DFT results

Task: estimate the optB88-vdW//rev-vdW-DF2 result for the reaction Ru(cymene)(chd)* → Ru(chd)* + cymene* on Ru(0001) (chd: 1,3-cyclohexadiene, cymene: p-cymene) (remark: this method puts whole depositions too far uphill).
Answer: reaction energy relative to isolated adsorbed species, without coadsorbate interactions -2.56 eV

Q: What does optB88-vdW//rev-vdW-DF2 give for the surface reaction CH2CC_ads → CH2_ads + C2_ads over Mo(111) (remark: not checked against measurements)?
A: The reaction energy relative to isolated adsorbed species, without coadsorbate interactions is -0.04 eV.

Task: estimate the HSE06-D3(BJ)//r²SCAN+rVV10 with a CCSD(T) cluster correction result for the etch step (*O)2Si(CH3)2 + HF(g) + H2O(g) → (*O)2SiF(CH3) + CH4(g) + H2O(g) (HF replacing CH3, with H2O as the proton's relay) on amorphous SiO2 with 4.1 Si-CH3 per nm² (at the Si that starts bonded to O at 1.64, O at 1.65, C at 1.84 and C at 1.85 Å, whose 1.85 Å bond breaks, 1.45 nm² cell) (remark: not checked against measurements; may include the release of crowding strain; one patch of a glass that a learned potential made; one site of one small amorphous model).
Answer: energy of the separated products relative to the separated reactants -1.61 eV and reaction energy from separated reactants to adsorbed products -2.07 eV

Q: What does r²SCAN+rVV10//rev-vdW-DF2 give for the transfer of CH3C(CH2)(CH3)N from adsorbed Ta(CH3C(CH2)(CH3)N) onto the Si-terminated TaSi2(10-12) surface leaving Ta as an adatom (remark: this method puts whole depositions too far uphill)?
A: The reaction energy relative to isolated adsorbed species, without coadsorbate interactions is 0.45 eV.